Q: What does LDA give for the rutile vanadium(IV) oxide (001) surface (4.2 Å film)?
A: The work function φ is 4.9 eV.
In the lab, VO2 (P21/c) shows a work function of 4.81 eV.

Q: What does PBE give for the (112̄0) surface of MoP (molybdenum monophosphide) in P6̄m2, hexagonal (8.1 Å film)?
A: The work function φ is 4.6 eV.

Q: What does r²SCAN give for the Hf₄ZrN₅ (010) surface in Immm, orthorhombic (6.8 Å film)?
A: The work function φ is 2.1 eV.

Q: What does rev-vdW-DF2 give for the (11-20) surface of ZnSnAsSb in R3m (6.4 Å film)?
A: The work function φ is 4.9 eV.

Q: What does PBE give for the CoCu (112̄0) surface in R3̄m, rhombohedral (6.1 Å film)?
A: The work function φ is 3.9 eV.

Q: What does PBE give for the (101̄0) surface of WN (tungsten mononitride) in P6₃mc, hexagonal (7.6 Å film)?
A: The work function φ is 4.3 eV.
Experimentally, WN (phase not stated) has a work function of 5 eV (capacitor top electrode material).

Task: estimate the PBEsol result for a (111) film of PdAu₃ (about 9 Å thick).
Answer: work function φ 5.4 eV

Q: What does LDA give for the Pd₂GeSi (100) surface in Pmn2₁, orthorhombic (7.0 Å film)?
A: The work function φ is 4.8 eV.

Task: estimate the PBEsol result for the NaAgO (110) surface in F4̄3m, cubic (7.9 Å film).
Answer: work function φ 3.3 eV

Task: estimate the PW91 result for a (110) film of SnSe (stannous selenide) (about 11 Å thick) (remark: doubtful: the k-mesh, or the interpolation on it, may be too coarse).
Answer: work function φ 4.1 eV

Q: What does vdW-DF-C09 give for the B20 nickel monosilicide (001) surface in P2₁3, cubic (6.7 Å film)?
A: The work function φ is 4.6 eV.
Experiment gives NiSi (Pnma) a work function of 4.84 eV (approximate value).

Task: estimate the PBE result for the WGe (001) surface in P2₁3, cubic (12.5 Å film).
Answer: work function φ 4.3 eV

Q: What does PBE give for the (11-20) surface of Co2PBr in P-6m2 (8.1 Å film)?
A: The work function φ is 5.3 eV.

Q: What does r2SCAN+rVV10 give for the (100) surface of IrO₂ (iridium(IV) oxide) in P4₂/mnm, tetragonal (6.8 Å film)?
A: The work function φ is 6.4 eV.

Q: What does PBEsol give for a (0001) film of Sb (elemental antimony) (about 15 Å thick, with Bi for the outermost Sb)?
A: The work function φ is 3.7 eV.

Q: What does PBE give for the TiMo₂RuN₂ (100) surface in Imm2, orthorhombic (8.3 Å film)?
A: The work function φ is 4.0 eV.